With r2SCAN ΔSCF on r2SCAN+rVV10 geometries, we obtain for a surface O atom (bonded to 3 Hf, and to Hf of the adsorbate; 1.5 Å below the adsorbate-free surface's top heavy atom) beside reacted Hf(NMe2)4 (split into C6H19HfN3 (with H from the slab, on Hf and O) and C2H7N (with H from the slab, with no bond to the surface)) on hydroxylated m-HfO2(-111) surface with terminal OH, bridging OH and H2O coverages of 2.3, 2.3 and 2.3 nm⁻² (adsorption density 0.76 nm⁻²) (remark: its lab check passed, but had no case like this; other products may be lower) a core-level O 1s binding energy (from the vacuum level of the adsorbate-free surface, calibrated to one measured line) of 534.74 eV, a core-level O 1s binding-energy shift (relative to the substrate's own line) of 0.01 eV, an initial-state part of the O 1s shift (relative to the substrate's own line) of 0.09 eV and a final-state (screening) part of the O 1s shift (relative to the substrate's own line) of -0.08 eV.